GAM predicts that PtMn8 (I4/mmm, No. 139) has an electronic density of states near the Fermi level (within about 0.2 eV) of 1.360 states/eV per atom.

HSEsol predicts that ZrGeO4 (P2_1/c, No. 14) has a calculated bandgap energy of 4.22 eV.

HSE06 gives Cs4BiSbO5 (Cm, No. 8) an onset of the high-absorption region (α ≥ 10/μm) of 3.890 eV, a reflectance R at λ = 589 nm of 9.295 %, a refractive index at a wavelength of 589 nm of 1.877, an optical extinction coefficient at a wavelength of 589 nm of 0.000, a refractive index at a wavelength of 193 nm of 1.998 and an optical extinction coefficient at a wavelength of 193 nm of 0.698.

r2SCAN predicts that Cu2ZnSiS3Te (Cc, No. 9) has a hole eff. mass (directional harmonic avg.) of 0.369 m₀.

GFN1-xTB (tight binding) predicts that Nb7Sn (I4/mmm, No. 139) (under biaxial strain of +2.4% in the (110) plane) has an atomic volume of 18.7 Å³ per atom.

r2SCAN predicts that Ni3Sn4 (C2/m, No. 12) (under uniaxial strain of -3.6% in the [100] direction) (remark: doubtful: the average over energy may be far from the value at the Fermi level itself, and can even change the other way) has an electronic density of states near the Fermi level (within about 0.2 eV) of 0.388 states/eV per atom.

SevenNet-l3i5 (machine-learned potential) predicts that YCuSn2S4 (P2/m, No. 10) has a GH of 18.13 GPa, an aggregate Young's modulus Y (VRH) of 48.03 GPa, a Poisson's ratio νH in the Hill approximation of 0.324, a longitudinal wave speed cL in a polycrystal of 3.820 km/s, a shear sound speed (polycrystalline) of 1.948 km/s and a Debye temperature from elastic constants of 230.2 K.

vdW-DF gives ordered Sn0.75Si0.25O2 (I-42m, No. 121) (remark: doubtful) a hole eff. mass (directional harmonic avg.) of 4.553 m₀.

PBEsol predicts that EuNiSi3 (I4mm, No. 107) (cell parameters taken from EuNiGe3) has a maximum local spin moment of 6.452 μB.

LDA predicts that Y2CoGa8 (P4/mmm, No. 123) has an electronic density of states near the Fermi level (within about 0.4 eV) of 0.349 states/eV per atom.

PBEsol gives Ta3ZnN (Cmcm, No. 63) an electronic density of states near the Fermi level (within about 0.2 eV) of 0.404 states/eV per atom, a GH of 102.7 GPa, an aggregate Young's modulus Y (VRH) of 269.8 GPa, a Poisson's ratio νH in the Hill approximation of 0.314, a longitudinal wave speed cL in a polycrystal of 5.058 km/s and a shear sound speed (polycrystalline) of 2.634 km/s.

r2SCAN+rVV10 gives O1-NiO2 (under uniaxial strain of +1.6% in the [1-100] direction) an atomic volume of 9.6 Å³ per atom.

MACE-MPA-0 (machine-learned potential) gives Y4SiO8 (C2/m, No. 12) a wavenumber of the lowest-lying optical phonon at the Brillouin zone centre (negative if imaginary) of -416.3 cm⁻¹.

HSE06 predicts that Zn3HfRh8 (P3m1, No. 156) has a calculated bandgap energy of 0.00 eV.

r2SCAN predicts that Sn3CGe2 (P-4m2, No. 115) (under uniaxial strain of +1.5% in the [001] direction) has an electronic density of states near the Fermi level (within about 0.4 eV) of 0.128 states/eV per atom, a strain energy of 1.305 meV atom⁻¹ and an axial stress under uniaxial loading (tensile positive) of 1.180 GPa.

SevenNet-0 (machine-learned potential) gives MgYCu2 (P63/mmc) (at 5 GPa) an atomic volume of 17.8 Å³ per atom.